Simulation summary

| Crystal | Symmetry | Method | Result |
|---|---|---|---|
| cubic Mg4LaY intermetallic | F-43m | DFT-LDA | formation energy -0.1 eV per atom |
| tetragonal AlGa4N4As | I-4m2 | r2SCAN+SOC | volume 13 Å³ per atom |